Compound, Symmetry, Theory, Mean electron mass [m_e]
LiAlH₄ (lithium alanate), I4₁/a, PBE+D3(BJ), 0.51